Computed values

(100) face of Si<sub>0.5</sub>Ge<sub>0.5</sub>, 2×1 reconstructed and covered with one hydrogen per dimer atom, after gaining 1.6 HF units per square nanometer, recoil ejection of SiF2 from the surface, kick along the outward normal to the group SiF2 as a whole, which has 1 Si-Si and 1 Si-Ge bonds to the surface and whose Si lies 1.45 Å below the highest atom, 1.22 nm² cell at 0 K, one trajectory after a recoil of 4.909 eV by r2SCAN molecular dynamics -> restoring force on the SiF<sub>2</sub> group at t = 464.8 fs 0.04 eV/Å